We ran PBEsol on Fe3C2 (I4/mmm, no. 139) and found that its density of states N(E) averaged over approximately E_F ± 0.2 eV is 0.965 states/eV per atom, its spin polarization P close to the Fermi level is -46.55 % and its max. atomic spin moment m_s is 2.082 μB.
We ran PBEsol on a sheet of PtSeTe (P3m1) (3 layers) and found that its density of states N(E) averaged over approximately E_F ± 0.2 eV is 0.311 states/eV per atom.
We ran PW91 on gamma-TaNO(100) surface (18.6 Å film) and found that its E_vac − E_CBM is 4.67 eV.
We ran PBE on AlTi (Amm2, no. 38) and found that its density of states N(E) averaged over approximately E_F ± 0.4 eV is 0.933 states/eV per atom, its Drude ħω_p (rms average over x, y and z) is 2.271 eV and its (ρλ)_avg over directions is 20.41 10⁻¹⁶ Ω m².
We ran PBE on Sn4SiC4Ge (I-4, no. 82) and found that its enthalpy of formation is 0.61 eV atom⁻¹.
When Pd2GeSi (P2_1, no. 4) is calculated with PET-MAD-S 1.6 (machine-learned potential), the incompressibility is 73 GPa.
We ran PET-OMat-S (machine-learned potential) on Hf substituting for Zr in ZrO2 (P42/nmc) (1 in 8) and found that its substitution energy is -0.27 eV.
When a sheet of HfZrSn2S8 (Pm) (1 layer) is calculated with HSE06@PBE, the computed band gap E_g is 2.25 eV.